Computed values

Formula & Symmetry & System & Theory & Remark & Result \\
\hline
GaBa2O4 & I4/mmm, no. 139 & - & r2SCAN+D4 & - & formation energy -2.41 eV per atom \\
BiAuSr & R3m, no. 160 & - & HISS+SOC & doubtful: it includes the strain energy of another functional's geometry & energy relative to the P-6m2 structure 8.37 meV/atom \\
CoPb2O2Cl2 & I4/mmm, no. 139 & - & HSE06 & - & net magnetic moment 0.43 μB per atom \\
C12H8N2Te4 & P-1, no. 2 & at 1 GPa & r2SCAN+D3(BJ) & - & lattice constant a 3.406 Å; lattice constant b 8.934 Å; lattice constant c 10.75 Å; density 3.595 g/cm³; mean distance to the nearest neighbour 1.346 Å; shortest distance from Te to its first shell of neighbours 1.718 Å \\
AlCuCo & I4mm, no. 107 & uniaxially strained by -1.5% along [100] & r²SCAN & - & volume 11.5 Å³ per atom \\
BeCuSe2 & I-42d, no. 122 & uniaxially strained by -1% along [110] & HSE06 & - & density of states within about 0.2 eV of the Fermi level 0.505 states/eV per atom \\
C4H5N3O2 & P1, no. 1 & uniaxially strained by +2% along [010], zero transverse strain & HSE06+D3 & doubtful & mean electron effective mass 2.76 electron masses \\
LaFeN2 & P3121 & - & r²SCAN & - & volume 14.5 Å³ per atom \\
Cr7Ni & Im-3m & - & PBEsol & doubtful & density of states within about 0.2 eV of the Fermi level 0.877 states/eV per atom; spin polarisation near the Fermi level 0.38 %; shear modulus (Hill average) 122.1 GPa; Young's modulus (Hill average) 309.8 GPa; elastic constant C11 381.6 GPa; elastic constant C12 143.4 GPa \\
Cu5Co & P2/m, no. 10 & - & PBEsol & - & density of states within about 0.2 eV of the Fermi level 0.560 states/eV per atom; spin polarisation near the Fermi level -41.43 %; shear modulus (Hill average) 69.13 GPa; Young's modulus (Hill average) 183.7 GPa; largest spin moment on one atom 1.346 μB; Poisson's ratio (Hill average) 0.329 \\
BiAgRb2F6 & Fm-3m, no. 225 & in the Rb2AgYF6 lattice & LDA & - & computed band gap 2.21 eV \\
Hf2C & P-3m1 & - & HSE06 & - & volume 16.6 Å³ per atom \\